{"formula": "(11-20)-oriented rhombohedral MgSc4AgZn2 surface", "sg": "R-3m, No. 166", "case": "t_film = 9.6 Å", "xc": "MACE-MPA-0 (machine-learned potential)", "surface energy [J/m^2]": 1.11}
{"formula": "(101)-oriented tetragonal PtAu4 surface", "sg": "I4/m, No. 87", "case": "t_film = 10.3 Å", "xc": "AM05", "remark": "doubtful: it includes the strain energy of another functional's geometry", "surface energy [J/m^2]": 1.68}
{"formula": "(110)-oriented cubic Ti2RuRh surface", "sg": "Fm-3m, No. 225", "case": "t_film = 4.3 Å", "xc": "CHGNet 0.3.0 (machine-learned potential)", "surface energy [J/m^2]": 0.96}
{"formula": "PbSnSSe", "sg": "Cm", "case": "(010) surface, 8.5 Å film", "xc": "PET-OMat-S (machine-learned potential)", "surface energy [J/m^2]": 0.22}
{"formula": "(11-20)-oriented trigonal Ga3N2P surface", "sg": "P3m1, No. 156", "case": "t_film = 10.2 Å", "xc": "HSE12", "remark": "doubtful: it includes the strain energy of another functional's geometry", "surface energy [J/m^2]": 0.56}
{"formula": "(10-10)-oriented hexagonal WRu5 surface", "sg": "P-62m, No. 189", "case": "t_film = 8.2 Å", "xc": "r2SCAN", "surface energy [J/m^2]": 3.43}
{"formula": "(11-20)-oriented trigonal TlCdCrCl6 surface", "sg": "P312, No. 149", "case": "t_film = 9.7 Å", "xc": "r2SCAN", "surface energy [J/m^2]": 0.27}
{"formula": "GaAl2As3", "sg": "P63mc", "case": "(10-10) surface, 3.5 Å film", "xc": "PBEsol", "surface energy [J/m^2]": 0.58}
{"formula": "(101)-oriented tetragonal Ta2Mo3 surface", "sg": "P4/mmm, No. 123", "case": "t_film = 12.5 Å", "xc": "PBEsol", "surface energy [J/m^2]": 3.61}
{"formula": "(101)-oriented tetragonal MgZr5Zn4 surface", "sg": "P4/mmm, No. 123", "case": "t_film = 13.0 Å", "xc": "r2SCAN+SOC", "remark": "doubtful: it includes the strain energy of another functional's geometry", "surface energy [J/m^2]": 1.78}
{"formula": "(10-10)-oriented trigonal La3In2Ge surface", "sg": "P-3m1, No. 164", "case": "t_film = 9.3 Å", "xc": "vdW-DF3-opt1", "remark": "doubtful: it includes the strain energy of another functional's geometry", "surface energy [J/m^2]": 1.02}
{"formula": "(100)-oriented tetragonal WRhNi6 surface", "sg": "I4/mmm, No. 139", "case": "t_film = 3.6 Å", "xc": "LDA", "remark": "doubtful: it includes the strain energy of another functional's geometry", "surface energy [J/m^2]": 3.08}
{"formula": "(010)-oriented monoclinic Ga2AlB2P5 surface", "sg": "Cm, No. 8", "case": "t_film = 7.1 Å", "xc": "r2SCAN", "surface energy [J/m^2]": 0.94}
{"formula": "(100)-oriented orthorhombic CuSn2 surface", "sg": "Pnma, No. 62", "case": "t_film = 8.0 Å", "xc": "PBEsol", "surface energy [J/m^2]": 0.70}
{"formula": "(001)-oriented β-CsBiS2 surface", "case": "t_film = 3.6 Å", "xc": "PBEsol", "surface energy [J/m^2]": 0.26}
{"formula": "(101)-oriented tetragonal Ti5MnRh4 surface", "sg": "P4/mmm, No. 123", "case": "t_film = 11.6 Å", "xc": "MACE-MPA-0 (machine-learned potential)", "surface energy [J/m^2]": 2.34}